When Ti2SSe3 (P-1) is calculated with r²SCAN+rVV10, the volume is 22.1 A^3/atom.

We ran GGA-PBEsol on Hg5Cd2Te7 (R3m) and found that its stiffness matrix element C44 is 12.16 GPa, its VRH Poisson's ratio is 0.349, its longitudinal sound speed in the polycrystalline material is 2.876 km/s, its S-wave velocity of the polycrystalline material is 1.384 km/s and its Debye temperature Θ_D from the average sound velocity is 142.4 K.

We ran LDA on TlLiNa2I4 (Cmmm) (biaxial ε_∥ = +0.5%, (010) plane) (remark: without LO-TO splitting) and found that its highest optical phonon frequency at Γ is 206 cm^-1.

When Ta4Ti2N3 (Cm) is calculated with r²SCAN, the electrical resistivity at 300 K is 30.1 μΩ·cm.